DFT results

When tetragonal SnHfSi₂O₈ [I4̄m2, #119] ((001) in-plane biaxial strain of -3.6%, no out-of-plane cell relaxation) is calculated with HSE06@PBE, the calculated bandgap is 5.3 eV.
We ran SCAN on B2 RuHf [Pm3̄m, #221] and found that its calculated bandgap is 0.0 eV.
When rhombohedral SnSi₆ [R3m, #160] (lattice parameters set to GeSi₆ values) is calculated with GFN1-xTB (tight binding), the calculated bandgap is 0.0 eV.
When cubic NbRbF₃ [Pm3̄m, #221] (at 12 GPa) is calculated with DFT (r2SCAN), the calculated bandgap is 0.0 eV.
We ran DFT (PBE) on tetragonal Sn₅SSeTe₃ [I4mm, #107] (remark: doubtful: the gap is so narrow that the bands may be crossed or inverted) and found that its calculated bandgap is 0.1 eV.
We ran DFT (PBEsol) on PbSi5Ge4C2 [Cm] (+1.5% biaxial strain in the (001) plane) and found that its calculated bandgap is 0.0 eV.
When GaAs0.25Sb0.75 (alloy, F-43m) is measured, the band gap is 0.68 eV (polycrystal, 300 K, optical). We ran vdW-DF on orthorhombic ordered GaAs₀.₂₅Sb₀.₇₅ [Pmm2, #25] and found that its calculated bandgap is 0.0 eV.
We ran DFT (LDA) on GaBNAs [P-6m2] (+2% uniaxial strain along [11-20]) and found that its calculated bandgap is 0.6 eV.